r2SCAN gives the Co-doped (11-22)[1-100] symmetric tilt grain boundary in hcp Ru (sitting substitutionally on Ru positions, solute excess counted as 1.06 solute atoms per nm²) a shortest Co–Ru interatomic distance of 2.48 Å, a Bader charge q_B of the Co impurity of 0.20 e and an extra boundary-normal displacement of the grains compared with the clean boundary (positive = expansion) of -0.02 Å.